Computed values

formula & method & remark & rate per path of exchange with a surface atom (25 °C) [s⁻¹] & rate per path of exchange with a surface atom (100 °C) [s⁻¹] & rate per path of exchange with a surface atom (250 °C) [s⁻¹] & rate per path of exchange with a surface atom (400 °C) [s⁻¹] \\
\hline
single rhodium atom on the (100) face of copper & transition-state theory on PBEsol with r²SCAN+rVV10's prefactor & the same calculation in r2SCAN+rVV10 missed its lab check on barriers; the prefactor is assumed, and may be tenfold off & 0.25 & 110 & 120000 & 5.7e+06 \\